Computed values

formula; symmetry; system; theory; remark; bulk modulus [GPa]; observed
Rb2LiAuH6; I4/mmm, no. 139; -; MACE-MPA-0 (machine-learned potential); -; 15; -
BaTa7O9; P4/mmm, no. 123; -; MACE-MPA-0 (machine-learned potential); -; 198; -
YTiNbIr2; I-4m2, no. 119; -; HSE; -; 173; -
KNbS2; P-6m2; -; r²SCAN; -; 77; -
BaZnGe2O6; R-3, no. 148; on the lattice of SrZnGe2O6; MACE-MPA-0 (machine-learned potential); -; 144; -
BaLaPt4; F-43m; -; GGA-PBEsol; -; 150; -
VIrGe; P-42m, no. 111; on the lattice of TaIrGe; GGA-PBEsol; -; 116; -
Hf3Rh5; Pbam; -; GGA-PBEsol; -; 215; -
half-Heusler LuNiSb; F-43m, no. 216; -; r²SCAN; -; 106; -
Pb3HgSe4; P1, no. 1; -; PET-OMAD-S (machine-learned potential); -; 37; -
MgZn5S6; C222, no. 21; -; GGA-PBEsol; -; 75; -
NbRh2Cu3Al2; P3m1, no. 156; -; SevenNet-0 (machine-learned potential); -; 174; -
O (oxygen); Cmcm, no. 63; started as Cmcm; r²SCAN+D3(BJ); -; 16; O (solid): bulk modulus = 2.2 GPa
ordered InP0.2As0.8; Imm2, no. 44; -; GGA-PBEsol; -; 58; -
CrFe2Ni5; I4/mmm, no. 139; -; r²SCAN; doubtful: it relaxed to a cell whose proportions differ from the given one's by over 8%; 177; -
PdNiSi; P4/nmm; -; vdW-DF2; -; 136; -
Mn4CuAl5; P4/mmm, no. 123; -; PET-OMat-S (machine-learned potential); -; 137; -
VC; P-6m2; -; HSE; -; 306; -
NiAg2Cu5; Pmmm; -; EAM (force field); doubtful: it relaxed to a cell whose proportions differ from the given one's by over 8%; 116; -
TiMn4In; F-43m; -; r²SCAN; doubtful; 86; -
Mg5Au3; Cmmm, no. 65; -; PET-MAD-S 1.6 (machine-learned potential); -; 66; -
ScHf2Cr9; R-3m, no. 166; -; MACE-MPA-0 (machine-learned potential); -; 196; -
ordered In0.75Al0.25As0.5Sb0.5; Pmm2, no. 25; -; PET-MAD-S 1.6 (machine-learned potential); -; 51; -
CdBe4S2Se3; I-4m2, no. 119; -; GGA-PBEsol; -; 79; -